{"formula": "Al8Mo3", "sg": "C2/m", "case": "Al self-interstitial (Al_i), lowest-energy non-dumbbell interstitial found, in an open site, β = 101°", "xc": "RPBE + dilute-defect thermodynamics", "remark": "not checked against measurements", "effective formation energy at 300 °C in the stoichiometric crystal [eV]": 3.64, "apparent activation energy of defect formation at 300 °C for a 0.2 at.% Al excess [eV]": 3.13, "apparent activation energy of defect formation at 300 °C for a 0.2 at.% Mo excess [eV]": 4.08}
{"formula": "clean wurtzite ZnO(10-10)", "case": "surface O atom (bonded to 3 Zn, and to Hf of the adsorbate; 1.0 Å below the adsorbate-free surface's top heavy atom; one of 2 alike) beside the adsorbed product of the step HfCl3* → HfCl2* + Cl* (earlier: HfCl4 dissociates at its bond to Cl), coverage 0.75 × 10¹⁴ cm⁻²", "xc": "HSE06 ΔSCF on r2SCAN+rVV10 geometries", "remark": "its lab check passed, but had no case like this; the product may have lower forms", "O 1s core-level binding energy (CLBE, from the surface's pre-adsorption vacuum level, aligned to one measured peak) [eV]": 535.71, "O 1s relative binding energy (substrate line set to zero) [eV]": 0.34}